[MS-B86bl] Ag2SiTe3 (space group Imm2, orthorhombic): calculated band gap = 0.00 eV
[DFT (PBEsol)] Nb2MoN3 (space group I4/mmm, tetragonal): calculated band gap = 0.00 eV
[r2SCAN meta-GGA] Cu2Co2PtAl5 (space group C2/m, monoclinic): calculated band gap = 0.00 eV
[HSE06 hybrid DFT] Ca2SrAl2As4 (space group C2/m, monoclinic) (remark: doubtful): calculated band gap = 0.58 eV
[HSE06 hybrid DFT] Zn4SeTe2S (space group Cm), +0.8% uniaxial strain along [001]: calculated band gap = 1.80 eV
[evGW@r²SCAN] InGaSSe (space group R3m, rhombohedral), +1.6% (0001) biaxial strain: calculated band gap = 1.55 eV
[HSE06 hybrid DFT] TaW4Cr4 (space group I4/mmm, tetragonal), at a pressure of 9 GPa: calculated band gap = 0.00 eV
[HSE06 hybrid DFT] Pb3MgSe4 (space group R-3m), -1.5% uniaxial strain along [1-100]: calculated band gap = 0.60 eV
[r²SCAN+D3(BJ)] H4GeNBr3 (space group R3), on the lattice of H4GeNCl3 (remark: doubtful: two programs disagree under rev-vdW-DF2): calculated band gap = 1.29 eV
[M08-SO] Mg2Zn3S4Te (space group R3m): calculated band gap = 2.88 eV
[HSE06+D3] Sn4GeS4Se6 (space group P3m1, trigonal), +1.2% strain applied along the [0001] axis: calculated band gap = 0.62 eV
[MS0] SrPd2SnP (space group I4mm, tetragonal), with the lattice vectors of SrPd2GeP: calculated band gap = 0.00 eV
[HSE06+D3(BJ)] TiW2S8 (space group P-3m1, trigonal): calculated band gap = 0.79 eV
[B3LYP] Mg2SnCdSe4 (space group C2/m, monoclinic), +0.75% (010) biaxial strain: calculated band gap = 1.21 eV
[HSE06 hybrid DFT] CuBSi4N4 (space group P-43m, cubic): calculated band gap = 0.90 eV
[vdW-DF-C09] Ta4CoNi3Si4 (space group Pmm2, orthorhombic): calculated band gap = 0.00 eV